Computed values

## Mn2Fe3F13 [No. 65]
r²SCAN+U results
calculated band gap: 1.27 eV

## Mn2CoGa [Imm2]
r²SCAN+DMFT at 600 K with a fixed double counting results
magnetic-ion share of the DMFT DOS at the gap edge where that share is smaller (0 if gapless or if a wide band sets the gap): 0.00 %
DMFT lasting moment m averaged over the Mn sites: 2.96 μB

## NiHf2Te2 [No. 164]
r²SCAN+rVV10 results
calculated band gap: 0.00 eV

## CuSiO3 [No. 36]
r²SCAN+U results
density ρ: 3.98 g/cm^3
decomposition energy ΔE_d (compound minus competing phases): 43 meV per atom

## Fe4Co3Ni [Im-3m], double counting: fixed, bands: r2scan, kelvin: 600
r²SCAN+DMFT at 600 K with a fixed double counting, paramagnetic results
paramagnetic DMFT band gap: 0.0 eV
maximum single-axis long-lived local moment of the paramagnetic phase from DMFT: 2.38 μB
maximum DMFT instantaneous local moment √⟨m_z²⟩: 2.65 μB

## Nb2VO5 [No. 63]
r²SCAN+U results
net magnetization: 0.62 μB/atom

## Ni2B [No. 180]
r2SCAN results
formation energy per atom: -0.26 eV atom⁻¹
experimental value: Ni2B (tetragonal, I4/mcm): formation enthalpy = -63.8 kJ/mol (298 K)

## Tl3In2O5(OH)5(11-5) [No. 6]
r²SCAN+rVV10 results
surface energy per unit area: 0.96 J m-2

## SrO2 [No. 1]
r2SCAN results
calculated band gap: 3.43 eV

## Zn3Sb2As4 [No. 14]
r²SCAN+rVV10 results
formation energy per atom: -0.15 eV atom⁻¹

## BaRuI6 [No. 2]
r2SCAN results
density ρ: 4.64 g/cm^3
decomposition energy ΔE_d (compound minus competing phases): 25 meV per atom
E_coh: 2.82 eV atom⁻¹

## CsAgBr2 [No. 63]
r2SCAN results
modulus of rigidity (G): 7 GPa
Young's modulus: 19 GPa

## La2PrScSe6 [No. 58], no spin
r2SCAN results
formation energy per atom: -2.24 eV atom⁻¹

## NdCuMnTe3 [No. 63]
r2SCAN results
formation energy per atom: -0.88 eV atom⁻¹

## PbBeF6 [No. 2], reaction: cathode_Li
the RPA on a reaction (on r²SCAN's orbitals, with some energies from r²SCAN) results
remark: from its rivals and with the correction of another form of a product
average discharge voltage to a 1.5 V cutoff vs. Li metal (RPA): 4.05 V

## Ru3Ge2 [No. 10]
r2SCAN results
density ρ: 10.85 g/cm^3
decomposition energy ΔE_d (compound minus competing phases): 98 meV per atom
E_coh: 5.45 eV atom⁻¹
total DOS at the Fermi energy: 0.54 per eV per atom

## BaSe2S(221) [No. 35]
r²SCAN+rVV10 results
surface energy per unit area: 0.56 J m-2

## Mn2CrS3 [C2/c]
r2SCAN results
calculated band gap: 0.00 eV

## Y2BeSi2 [No. 38]
r2SCAN results
average volume per atom: 19.3 Å³/atom

## NaMnP [No. 166]
r2SCAN results
bulk modulus: 44 GPa

## Ca2SnI3 [No. 156]
HSE06 results
calculated E_g^dir: 1.53 eV
calculated band-gap energy (incl. SOC): 1.17 eV

## Li4Mn8Fe3GaO16 [No. 115]
r²SCAN+U results
average volume per atom: 12.2 Å³/atom

## AlWO5 [No. 14]
r²SCAN+rVV10 results
calculated band gap: 0.62 eV

## YZrIrO6 [No. 29]
r2SCAN results
formation energy per atom: -2.62 eV atom⁻¹

## LiYCo2Al2 [No. 44]
r2SCAN results
maximum on-site magnetic moment: 1.39 μB
J_s: 0.27 T
unsigned degree of spin polarisation at E_F: 35 %
min(E_non-FM) − E_FM: 10 meV per magnetic atom

## Ca3ScAlSb4 [No. 115]
r2SCAN results
net magnetization: 0.00 μB/atom

## LiThNpO6 [Pbcn]
r2SCAN results
density ρ: 8.13 g/cm^3
decomposition energy ΔE_d (compound minus competing phases): 148 meV per atom
E_coh: 6.21 eV atom⁻¹

## MgCoNi [No. 74]
r2SCAN results
bulk modulus: 128 GPa

## Ta7BiP [No. 8]
r²SCAN+rVV10 results
density ρ: 14.80 g/cm^3
decomposition energy ΔE_d (compound minus competing phases): 24 meV per atom
E_coh: 7.45 eV atom⁻¹
total DOS at the Fermi energy: 0.52 per eV per atom

## Co2CrGa Heusler alloy
r2SCAN results
maximum on-site magnetic moment: 1.65 μB
J_s: 0.79 T
unsigned degree of spin polarisation at E_F: 66 %
min(E_non-FM) − E_FM: 5 meV per magnetic atom
experimental value: saturation moment per atom = 0.752 μB (at 4.2 or 5 K)

## chalcopyrite BeGeAs2
r²SCAN+rVV10 results
calculated band gap: 0.88 eV

## NaMn2O3 [No. 162]
r²SCAN+U results
energy gain ΔE of the lowest spin order identified, collinear or noncollinear, vs. the candidate's own order: 5.7 meV per magnetic atom
stabilisation energy of non-collinear magnetic order at fixed crystal structure: 7.9 meV per magnetic atom
E(lowest collinear) − E(noncollinear): 5.7 meV per magnetic atom
noncoplanar stabilization energy relative to the most stable coplanar or collinear spin configuration: 0.0 meV per magnetic atom